DFT results

When Ga4SbAs3 [P-43m] is calculated with PBE, the volume is 25.3 Å³ per atom.